Simulation summary

silver cyanide [R3m, rhombohedral] ((11-20) plane strained biaxially by +0.5%) was studied in r²SCAN+D3(BJ) (remark: doubtful: it relaxed to a cell whose proportions differ from the given one's by over 8%), where its calculated VBM–CBM gap equals 3.15 eV.
Within DFT (PBEsol), the cesium gadolinium oxide CsGdO₂ [P6₃/mmc, hexagonal] ((0001) plane strained biaxially by +1.5%) is found to have a magnetic moment per atom of 1.75 μB/atom.
intermetallic MgTi₂Pt₄Zn [R-3m, rhombohedral] was studied in DFT (r2SCAN), where its atomic volume equals 15.3 Å³ per atom.
Within DFT (LDA), epsilon-Ti2N [P42/mnm] is found to have a mean density of states in a window of roughly ±0.2 eV centred on EF of 0.470 states/eV per atom.
Within DFT (PBEsol), intermetallic NbMnIn [P6₃/mmc, hexagonal] (remark: without LO-TO splitting) is found to have a highest Γ-point phonon frequency of 232 cm^-1.
Within HSE06+D3, gallium(II) sulfide [R-3m, rhombohedral] (at 2 GPa) is found to have a volumetric strain of -6.616 %.
Within hybrid DFT (HSE06), MgMo5Te8 [F-43m] is found to have a calculated VBM–CBM gap of 0.66 eV.
Within HSE06+D3, C₁₀H₈N₂S₂ [P2₁/c, monoclinic] (at 0.5 GPa) is found to have a cell parameter a of 8.129 Å, a lattice constant b of 6.438 Å, a lattice constant c of 9.524 Å, a density of 1.587 g/cm³, an average nearest-neighbor distance of 1.236 Å and a minimum first-shell distance around S of 1.717 Å.
intermetallic CdScPdNi [F-43m, cubic] was studied in DFT (LDA), where its atomic volume equals 15.2 Å³ per atom.
Within MS2, ordered Cd₀.₅Zn₀.₅Te [P3m1, trigonal] is found to have a calculated minimum direct energy gap of 0.970 eV.
Within WC, the barium hafnium zirconium oxide Ba₆HfZr₃O₁₄ [Amm2, orthorhombic] (remark: doubtful: it includes the strain energy of another functional's geometry) is found to have a formation energy from the elements of -3.44 eV/atom.
Within DFT (r2SCAN), W2MoCo3 [Pmm2] (at 3 GPa) is found to have a mean density of states in a window of roughly ±0.2 eV centred on EF of 1.069 states/eV per atom.